First-principles data

O7 P2 Rb2 Sr1 [#15], conduction electrons by HSE06 with spin–orbit coupling -> Seebeck coefficient at 600 K (doping 1e+18 per cm³) -490 μV/K, Seebeck coefficient at 600 K (doping 1e+19 per cm³) -295 μV/K, Seebeck coefficient at 600 K (doping 1e+20 per cm³) -121 μV/K